Crystal & Space group & Case & Method & V/N [Å^3/atom] \\
\hline
Th$_{4}$N$_{2}$Bi$_{2}$SO & C222 & +1% isotropic strain within the (100) plane & SevenNet-l3i5 (machine-learned potential) & 23.6 \\